First-principles data

1. monoclinic hafnia (P2_1/c), Li_{i} center, charge 0, spin 1/2, about C1 symmetry, nucleus: Hf with 7 O at 2.07 to 2.25 Å, 3.22 Å from the atom with the most spin: DD-PBE0 on HSE06 geometries (remark: hardly checked against measurements for such a metal; this charge is never the stable one; the orbital term is left out, and may be large; the isotropic part lacks core polarization) Hf-177 isotropic HFCC -16.9 MHz, ¹⁷⁷Hf anisotropic hyperfine parameter b (A∥ = a + 2b) 5.75 MHz